Zn3S2Se (space group P-4m2), Te substituting for Se, 1 in 8 by DFT-HSE06 => computed largest energy gap near the Fermi level 2.490 eV, computed energy gap between occupied and unoccupied states 2.490 eV